At the rev-vdW-DF2 with spin-orbit coupling level, a 4-layer WS2 nanosheet with AbA–BcB–CbC–AcA interlayer registry (stacking written from the bottom layer up, anion sites capitalized) (remark: not checked against measurements) shows a layer 1 character of the conduction-band minimum (bottom layer = 1) of 22 %, a layer 2 character of the conduction-band minimum (bottom layer = 1) of 28 %, a layer 3 character of the conduction-band minimum (bottom layer = 1) of 28 % and a layer 4 character of the conduction-band minimum (bottom layer = 1) of 22 %.